DFT results

r2SCAN+rVV10 run on Ba₂CeAs₂H₂ in #166, (0001) face finished: ionisation energy = 3.64 eV
r2SCAN run on SrSm₄S₅F₅ in #139 finished: atomic volume = 17.8 A^3/atom
r2SCAN+rVV10 run on disodium hexachlorostannate (Na₂SnCl₆) in #162 finished: E_f = -1.65 eV atom⁻¹
PBEsol run on SiO2: α-quartz with 1 N and 2 Si added, and 1 O removed, in charge state −1, structure 263fb5 finished: energy change from the start = -1.58 eV
r2SCAN run on Pr₂NiAs₂ in #194 finished: atomic volume = 23.1 A^3/atom
r2SCAN+rVV10 run on ZrTiGe in #139 finished: atomic volume = 18.1 A^3/atom
HSE06 run on farringtonite magnesium orthophosphate in #14 finished: theoretical smallest direct gap = 7.19 eV
r2SCAN run on Dy5Pd2In in P4/mmm (remark: 4f moments left out; the magnetic order is undecided) finished: maximum magnetic moment on an individual atom = 0.31 μB, saturation magnetisation μ_0M_s = 0.12 T, Fermi-level spin polarization magnitude = 1 %, FM stabilisation energy against the most favourable competing order = 4 meV per magnetic atom